1. InGaZnO₄ (space group R3m) doped with 1.4×10²¹ cm⁻³ F on 2.78% of the O sites, crystal with Ga and Zn in separate layers, periodic array of neutral dopants, site beside 1 Ga and 3 Zn, at the undoped r2SCAN lattice, site symmetry m, no spin-orbit coupling: DFT-r2SCAN (remark: the same calculation in HSE06 missed its lab check; another form is close in energy, and other methods may prefer it) EF − EV 3.106 eV, blue shift of the absorption edge 1.370 eV, optical m* for n-type carriers 0.467 m_0, unscreened plasma frequency 2.01 eV
2. hexagonal Os₂Sc in #194: DFT-r2SCAN (remark: not checked against measurements) percentage Sc s character of the projected density of states at the Fermi level 2 %, Sc p contribution to the projected density of states at the Fermi level 1 %, Sc-d fraction of the projected DOS at the Fermi energy 18 %, percentage Os s character of the projected density of states at the Fermi level 2 %, Os p contribution to the projected density of states at the Fermi level 3 %, Os-d fraction of the projected DOS at the Fermi energy 73 %
3. WCl₆ on the (101) face of low-cristobalite SiO₂ bearing 4.9 single silanol groups per nm², coverage 0.61 per nm², intact: r2SCAN+rVV10 (remark: this method missed its lab check) adsorption energy E_ads (negative = exothermic) -0.51 eV
4. AlH* + * → Al* + H* on Mo(110), with * a surface site: harmonic transition-state theory on r2SCAN+rVV10//rev-vdW-DF2 (remark: the same calculation in rev-vdW-DF2 missed its lab check on barriers) decadic logarithm of the forward rate coefficient in s⁻¹ at 200 °C 11.2, decadic logarithm of the forward rate coefficient in s⁻¹ at 300 °C 11.5, decadic logarithm of the forward rate coefficient in s⁻¹ at 400 °C 11.7, common logarithm of the rate constant of the back reaction in s⁻¹ per site, at 300 °C and unit coverages 8.4
5. gaseous SiF4, name: silicon tetrafluoride: ωB97X-D3(BJ) zero-point energy 0.343 eV, harmonic frequency of the softest vibrational mode 256 cm^-1, highest harmonic frequency ω_max 1025 cm^-1
6. a-InGaZnO₄, Ga atom (bonded to 4 O; 3.70 Å from the defect) at interstitial H (charge -1; as H on metal; nearest metals In at 1.9 Å, In at 1.9 Å, Ga at 2.8 Å, Ga at 2.8 Å and Zn at 3.2 Å): DFT-r2SCAN (remark: such values missed their lab check; a learned potential made the glass; usually not the lowest form at this charge; includes a lasting rearrangement of the glass) nuclear quadrupole coupling constant C_Q of ⁷¹Ga 10.4 MHz, quadrupole asymmetry parameter η 0.55
7. clean Ru(0001), ordered monolayer of the alkyne C14H26 (R-C≡CH → RCC* + ½ H2, R = dodecyl), 3.97 molecules per nm², 1 per cell: rev-vdW-DF2 (remark: not checked against measurements) SAM formation energy per molecule vs the unfunctionalized surface and gas-phase precursor (negative if exothermic) -3.54 eV, reaction energy per unit area relative to the uncoated surface and gas-phase molecules (negative = favorable) -14.0 eV/nm², substrate work function before coating 5.35 eV
8. zinc blende SiGe, vanadium in an interstitial position, an ordered alloy, in the lowest form on its migration path: DFT-PBEsol (remark: a doubtful electronic state; not checked against measurements) isotropic elastic dipole in charge state +2 with the Fermi level at the VBM (positive for lattice expansion) 4.1 eV
9. InZr₂C MAX phase, r2SCAN structure: LAK + Boltzmann transport with a constant mean free path (remark: the same calculation in r2SCAN missed its lab check; the mean Hall coefficient's sign depends on the scattering that is assumed; so anisotropic that a polycrystal's value can lie far from the mean) ordinary RH at 295 K (H ∥ a, low-field limit, negative if electron-like) -0.830 ×10⁻¹⁰ m³/C, ordinary Hall coefficient R0 in the low-field limit (T = 295 K, H ∥ c, negative for electrons) 3.93 ×10⁻¹⁰ m³/C, direction-averaged ordinary low-field Hall coefficient RH at 295 K (negative for electrons) 0.755 ×10⁻¹⁰ m³/C
10. SiO2 on Si3N4 (model 2), N dangling bond (backed by two Si) (charge 0; spin moment 1 μB; 5.1 Å into the amorphous Si3N4 from the interface; nearest its centre are N at 0.0 Å, Si at 1.7 Å and Si at 1.7 Å) in a stack: PBEsol on HSE06 geometries (remark: atoms' shifts narrowly missed their lab check; one small model of the interface) initial-state N 1s XPS shift produced by the defect at a single atomic site 0.0 Å from its center 0.22 eV, initial-state ΔBE(Si 2p) due to the defect (single atom, lower ΔBE of 2 site types 1.7 Å from defect center) -0.19 eV, defect-induced Si 2p core-level binding energy shift (initial-state approximation, single atom at 1.7 Å from the defect centre, higher-valued of 2 groups there) -0.02 eV, initial-state N 1s XPS shift produced by the defect at a single atomic site 2.5 Å from its center 0.43 eV, initial-state ΔBE(N 1s) due to the defect (single atom, lower ΔBE of 2 site types 2.7 Å from defect center) -0.44 eV, defect-induced N 1s core-level binding energy shift (initial-state approximation, single atom at 2.7 Å from the defect centre, higher-valued of 2 groups there) 0.24 eV
11. the reaction Rh(CH2CHCH2)3* → Rh(CH2CHCH2)2(CH2CHCH)* + H* on Rh(111) precovered with 3.8 NH per nm², 1.57 nm² cell: harmonic transition-state theory on r2SCAN+rVV10//rev-vdW-DF2 (remark: the same calculation in rev-vdW-DF2 missed its lab check on clean surfaces' barriers; the slab's lower magnetic state isn't used; may be too fast, as any rise to the separated fragments isn't counted) decadic logarithm of the forward rate coefficient in s⁻¹ at 200 °C 6.5, decadic logarithm of the forward rate coefficient in s⁻¹ at 300 °C 7.7, decadic logarithm of the forward rate coefficient in s⁻¹ at 400 °C 8.6
12. cleavage of chlorine from surface-bound WCl₆, with WCl₅ and Cl both staying adsorbed, on tetragonal WSi₂(112) terminated by silicon: harmonic transition-state theory on rev-vdW-DF2 (remark: this method missed its lab check on barriers; the barrier may be too low, as DFT didn't follow the whole path) decadic logarithm of the forward rate coefficient in s⁻¹ at 200 °C 12.2, decadic logarithm of the forward rate coefficient in s⁻¹ at 300 °C 12.3, decadic logarithm of the forward rate coefficient in s⁻¹ at 400 °C 12.3, common logarithm of the rate constant of the back reaction in s⁻¹ per site, at 300 °C and unit coverages -1.2, log10 of the reaction probability per gas-surface collision at 300 °C 0.0
13. dangling bond of O3≡Ge• type near the Ge(001)/GeO₂ interface, 3.7 Å into the amorphous GeO2 from interface 2, total charge 0, reaction: Ge-H + HF → Ge-F + H2: r2SCAN+rVV10 + transition-state theory with a kT/h prefactor (remark: one path at one site in one model; not checked against measurements) log₁₀ of the forward reaction rate (s⁻¹) including zero-point energy at 125 °C -8.6, log₁₀ of the forward reaction rate (s⁻¹) including zero-point energy at 400 °C 0.4, log10 of the reverse-reaction rate per second with zero-point vibrational energy correction, 125 °C -9.4, log10 of the reverse-reaction rate per second with zero-point vibrational energy correction, 400 °C 0.0
14. a-InGaZnO (In:Ga:Zn = 3:1:2), O atom (bonded to 1 In, 1 Ga and 2 Zn at 1.87 to 2.17 Å), defect-free, quenched sample 3: HSE06 on r2SCAN geometries (remark: such values missed their lab check; a learned potential made the glass) ¹⁷O NMR quadrupolar coupling parameter C_Q 2.58 MHz
15. interstitial hydrogen near the interfaces of SiO₂ on the polar basal faces of 4H-SiC, 0.3 Å into the amorphous SiO2 from interface 2, the C face, (000-1), of 4H-SiC against SiO2, bonded to 1 C + 1 Si at charge +1, bonded to 1 Si at charge -1: DFT-r2SCAN (remark: one site in one model; shallow levels aren't counted; its depth differs with its charge) thermodynamically stable charge state with EF at the 4H-SiC valence band maximum 1 e, equilibrium charge state at EF = EC in 4H-SiC -1 e
16. Si₃N₄ (amorphous, surface NH₂: 4.3 nm⁻², surface NH: 4.3 nm⁻²), etch step (*N)3SiF + HF(g) → (*N)2SiF2 + *NH (HF breaking the Si-N back bond), at the Si that starts bonded to F at 1.61, N at 1.74, N at 1.74 and N at 1.75 Å, whose 1.75 Å bond breaks, 1.16 nm² cell: rev-vdW-DF2//r2SCAN+rVV10 (remark: r2SCAN+rVV10 missed its lab check on barriers; its edge-sharing tetrahedra may be unusually reactive; one patch of a glass that a learned potential made; one site of one small amorphous model; the surface is metastable, as it has a lower form) energy barrier from the adsorbed reactants to the transition state 1.74 eV, transition-state energy minus the sum of the isolated reactant energies 1.11 eV, backward barrier 0.55 eV
17. alpha-Al₂O₃, substitutional Ga on the Al site, in its lowest form at each charge: HSEsol (remark: not checked against measurements) lowest principal elastic dipole moment at charge 0 (positive sign: defect expands the lattice) 3.9 eV, median of the three elastic dipole tensor eigenvalues for the defect with charge 0 (positive when the crystal tends to expand) 4.8 eV, P1 in the 0 charge state (elastic dipole principal values ordered P1 ≥ P2 ≥ P3, positive for dilatation of the crystal) 4.8 eV
18. clean Cu(111), reaction Hf(OtBu)4 → C16H35HfO4* + H* (by C-H scission; Hf(OtBu)4 = tetrakis(tert-butoxo)hafnium), 1.48 nm² cell: rev-vdW-DF2//r2SCAN+rVV10 (remark: not checked against measurements) energy of the adsorbed products relative to the separated reactants, with surface annealing -0.09 eV
19. isolated Sb⁰–Sb⁰ atom pair, lowest electronic state found, the interaction energy over the bare nuclei's repulsion: scalar-relativistic r2SCAN (remark: not checked against measurements) interatomic screening function at 2.4 Å separation -0.000172
20. [Co(C₂H₃O₂)₂(H₂O)₄] species in an aqueous medium, octahedral, quartet, ligand bound by 2 carboxyl O; ligand, in any protonation state: acetate: B3LYP-D4/C-PCM with no outer waters highest normal-mode frequency (harmonic) 3830 cm^-1
21. gaseous RuCpMe(CO)2, name: dicarbonyl(cyclopentadienyl)(methyl)ruthenium: r2SCAN-D4//ωB97X-D3(BJ) (remark: not checked against measurements) IP_vert 8.11 eV, adiabatic ionization energy 7.81 eV, adiabatic electron affinity 0.36 eV, vertical detachment energy (VDE) of the anion 1.11 eV
22. slab of GaN with SiO₂-covered polar faces, Ga atom (bonded to 1 H at 1.54 Å and 3 O at 1.81 to 1.87 Å; bonded to the added H; 2.8 Å into the amorphous SiO2 from the interface at the N face (000-1) of GaN) at interstitial H (charge -1; 4.0 Å into the amorphous SiO2 from the interface at the N face (000-1) of GaN) in a stack: PBEsol ΔSCF on HSE06 geometries (remark: atoms' shifts narrowly missed their lab check; one small model of the interface; atoms move off their sites; includes this model's interface dipole) ΔEB(Ga 2p) with respect to the mean EB inside the GaN without the defect -1.11 eV, initial-state Ga 2p CLS vs. the mean line of the defect-free GaN interior -2.03 eV, final-state contribution to the Ga 2p binding-energy shift relative to the mean line inside defect-free GaN 0.92 eV
23. hydrolytic Si–N scission mediated by aqueous H₃PO₄ in a Si(NHSiH₃)₃-NH₂ cluster representing silicon nitride, 3 further explicit waters, etchant at 1 mol/L, associative path: ωB97M-V/SMD//B3LYP-D4 (remark: this method missed its lab check) electronic energy change from the isolated reactants to intermediate 3 (adduct) -96.7 kJ/mol, electronic energy of the fourth transition state relative to the separated reactants (2 H transfers) -77.8 kJ/mol, electronic energy of INT4 (adduct) relative to the separated reactants -92.3 kJ/mol, ΔEel(TS5, Si–O cleavage) vs. separated reactants -58.7 kJ/mol, Eel(INT5, adduct) − Eel(separated reactants) -99.9 kJ/mol, electronic energy of the sixth transition state relative to the separated reactants (Si-N breaks) -75.8 kJ/mol
24. bare Ru(0001) versus amorphous SiO2 with 4.1 OH per nm², initial uptake of bis(cyclopentadienyl)ruthenium after the inhibitor bis(dimethylamino)dimethylsilane (100 Pa; a full layer wherever it stays), precursor at 10 Pa: transition-state theory on r2SCAN+rVV10 (no better than guessing on published processes) (remark: this method missed its lab check on sticking probabilities; first steps on ideal surfaces, not a film's selectivity; one patch of a glass that a learned potential made; the slab has a lower form; this approach missed its lab check on selectivity; uptake on Ru(0001) may be too high; uptake on SiO2 may be too high) log10[uptake rate on Ru(0001) / uptake rate on SiO₂] at 150 °C 16.7, log10[uptake rate on Ru(0001) / uptake rate on SiO₂] at 250 °C 13.3, log10[uptake rate on Ru(0001) / uptake rate on SiO₂] at 350 °C 11.2